crystal & system & theory & remark & result \\
\hline
amorphous Si3N4 with 4.3 NH2 and 4.3 NH per nm² & reaction [C5H7O2]* + MoOF4 → F* + [C5H7O2]MoOF3 at a full inhibitor layer of acetylacetone (enol) (bound by Hacac + NH2* → C5H7O2* + NH3; 3.4 per nm²), 1.16 nm² cell, gas at 10 Pa & transition-state theory on rev-vdW-DF2//r²SCAN+rVV10 & not checked against measurements; its edge-sharing tetrahedra may be unusually reactive; one patch of a glass that a learned potential made; the slab has a lower form; with estimated vibrations & log10[k(400 °C)/s⁻¹] for the adsorbed precursor state reacting -11.3 \\
amorphous SiO$_2$ surface with an OH density of 4.1 nm⁻² & reaction [CHO2]* + Hf(NMe2)4 → NMe2* + [CHO2]Hf(NMe2)3 (Hf(NMe2)4 = tetrakis(dimethylamido)hafnium) at a full inhibitor layer of HCOOH (bound by HCOOH + OH* → CHO2* + H2O; 4.1 per nm²), less one molecule per cell,, 1.45 nm² supercell, gas pressure 10 Pa & transition-state theory on ωB97M-V//r²SCAN+rVV10 & not checked against measurements; a higher saddle may lie on the way; one patch of a glass that a learned potential made; the slab has a lower form; with estimated vibrations & log10[k(250 °C)/s⁻¹] for the adsorbed precursor state reacting 4.9 \\
amorphous HfO2 with 6.7 OH per nm² & reaction Ru(tmm)(CO)3 → Ru(tmm)(CO)2* + CO (Ru(tmm)(CO)3 = tricarbonyl(trimethylenemethane)ruthenium) at a full inhibitor layer of trimethoxy(propyl)silane (bound by Si(nPr)(OMe)3 + H* → SiC5H13O2* + CH4O; 2.5 per nm²), 1.19 nm² cell, gas at 10 Pa & transition-state theory on ωB97M-V//r²SCAN+rVV10 & not checked against measurements; from a constrained structure, not a true saddle; one patch of a glass that a learned potential made; with estimated vibrations & log10[k(250 °C)/s⁻¹] for the adsorbed precursor state reacting -35.7 \\